crystal & space group & case & theory & mean NN distance [Å] & ⟨d⟩ from the Ag site to its 6 NNs [Å] \\
\hline
AgHF$_{2}$ & R$\bar{3}$m & on the lattice of NaHF2 & PBE & 1.431 & 2.363 \\